DFT results

WC run on Zr3CuZn2 [P4/mmm], on the lattice of Ti3CuZn2 finished: electronic density of states near the Fermi level (within about 0.2 eV) = 0.743 states/eV per atom
DFT-HSE06 run on Ni2LaCaAs2 [P-3m1, No. 164] finished: electronic density of states near the Fermi level (within about 0.2 eV) = 0.222 states/eV per atom
r2SCAN+SOC run on Mo6Ta [R-3m, No. 166], +2% equibiaxial strain in (0001) finished: electronic density of states near the Fermi level (within about 0.2 eV) = 0.489 states/eV per atom, strain energy = 15.37 meV/atom, average in-plane stress (tensile positive) = 7.667 GPa
r2SCAN+rVV10 run on Ge2Si7C [R3m] finished: electronic density of states near the Fermi level (within about 0.2 eV) = 0.049 states/eV per atom
HSEsol run on Pt2NbMg [P4/mmm, No. 123] (remark: doubtful) finished: electronic density of states near the Fermi level (within about 0.2 eV) = 0.275 states/eV per atom, average band velocity magnitude at EF = 8.110 10⁵ m/s
BEEF-vdW run on NbPt3 [Pm-3m], +1% biaxial strain in the (001) plane finished: electronic density of states near the Fermi level (within about 0.2 eV) = 1.462 states/eV per atom, average band velocity magnitude at EF = 2.211 10⁵ m/s, strain energy = 2.682 meV/atom, average in-plane stress (tensile positive) = 2.624 GPa
DFT-r2SCAN run on corundum V2O3 [R-3c], -1% biaxial strain in the (10-10) plane finished: electronic density of states near the Fermi level (within about 0.2 eV) = 0.445 states/eV per atom, spin polarization near the Fermi level = 100 %, largest single-site spin moment (m_max) = 1.649 μB; vs experimental value: unstrained V2O3 (R-3c): ordered moment 1.2 μB (for V)
DFT-r2SCAN run on Ag4Cd [Immm], on the lattice of Ag4Zn finished: electronic density of states near the Fermi level (within about 0.2 eV) = 0.255 states/eV per atom
DFT (LDA) run on Al2NiY [Cmcm, No. 63] (remark: doubtful: the average over energy may be far from the value at the Fermi level itself, and can even change the other way) finished: electronic density of states near the Fermi level (within about 0.2 eV) = 0.481 states/eV per atom
DFT-r2SCAN run on Ga2At3 [I41/amd], -0.75% biaxial strain in the (110) plane (remark: doubtful) finished: electronic density of states near the Fermi level (within about 0.2 eV) = 0.141 states/eV per atom
AM05 run on kotulskite (palladium monotelluride), -2.25% uniaxial strain parallel to [0001] finished: electronic density of states near the Fermi level (within about 0.2 eV) = 0.512 states/eV per atom, average band velocity magnitude at EF = 5.948 10⁵ m/s, strain energy = 4.254 meV/atom, longitudinal stress in uniaxial tension (+) or compression (−) = -2.957 GPa
TASK run on C15 Cr2Nb [Fd-3m, No. 227], +2.4% uniaxial strain parallel to [110] finished: electronic density of states near the Fermi level (within about 0.2 eV) = 0.932 states/eV per atom